DFT results

3C-SiC, Ag substituting for C (Ag_C), q = +3; PBEsol (partly with r²SCAN force constants) + T-matrix (remark: not checked against measurements; the defect's scattering is probably a little low; a charged defect's resonance can depend on the cell's size; from a small supercell, whose images affect the defect strongly); first (lowest) phonon-scattering resonance frequency, from phase shifts, whether sharp or broad 2.0 THz
beta-Si₃N₄ in P6₃/m, As substituting for N (As_N), As at the 6h N site, relaxed off-centre, charge -2; HSE06 (partly with r²SCAN force constants) + T-matrix (remark: not checked against measurements; the defect's scattering is probably a little low; a charged defect's resonance can depend on the cell's size; this method makes the pure crystal's conductivity far too high); first (lowest) phonon-scattering resonance frequency, from phase shifts, whether sharp or broad 3.4 THz
ZnInGaO₄ in R3m, P substituting for O (P_O), ordered structural model, O site with 3 Ga and 1 Zn nearest neighbors, q = -1; HSE06 (partly with r²SCAN force constants) + T-matrix (remark: not checked against measurements; the defect's scattering is probably a little low; a charged defect's resonance can depend on the cell's size; the real, disordered material conducts heat much less well); first (lowest) phonon-scattering resonance frequency, from phase shifts, whether sharp or broad 1.8 THz
cubic diamond (C), substitutional Pt (Pt_C), q = +2; HSE06 (partly with r²SCAN force constants) + T-matrix (remark: not checked against measurements; from a small supercell, whose images affect the defect strongly); first (lowest) phonon-scattering resonance frequency, from phase shifts, whether sharp or broad 4.7 THz